Calculated properties

LAK on r²SCAN geometries gives an In atom (with a share of the trapped electrons; neighbours O at 2.11, 2.12, 2.15 and 2.42 Å; nearest metal Zn at 2.73 Å; 1.71 Å from the defect) at an O vacancy (charge 0; the missing O was bonded to 2 In and 2 Zn; nearest metals In at 1.7 Å, Zn at 1.9 Å, In at 2.1 Å, Zn at 2.1 Å and Ga at 3.4 Å) in reduced-density amorphous InGaZnO4 (ρ = 5.24 g cm⁻³) (remark: such values missed their lab check, which had only other elements; a learned potential made the glass) a ¹¹⁵In nuclear quadrupole coupling constant (C_Q) of -283 MHz and an asymmetry ηQ of the quadrupole coupling tensor of 0.48.